clean W(110), reaction [C6H6N]* + AlCl3 → Cl* + [C6H6N]AlCl2* at a full inhibitor layer of aniline (bound by aniline → C6H6N* + ½ H2; 2.7 per nm²), slab cell with a surface area of 1.48 nm²
functional: r2SCAN+rVV10
Bader charge of the reacting W atom at the transition state: 0.13 e
Bader charge of the reacting N atom at the transition state: -1.22 e
Bader charge of the reacting Al atom at the transition state: 2.35 e
Bader charge of the reacting Cl atom at the transition state: -0.67 e